{"compound": "Al2As6Ga3In", "space_group": "Pm", "system": "neutral missing aluminum atom (site 1 of 2), 48-atom cell", "method": "DFT-HSE06", "calculated maximum gap around the Fermi energy [eV]": 1.087, "calculated ε(lowest unoccupied) − ε(highest occupied) [eV]": 0.000}